First-principles data

Calculations on Pd2Al (space group I4/mmm) with DFT (r2SCAN) yield an electrical resistivity at 300 K of 5.2 μΩ cm.
Calculations on WV3C4 (space group P-6m2) with DFT (r2SCAN) yield an electrical resistivity at 300 K of 60.0 μΩ cm.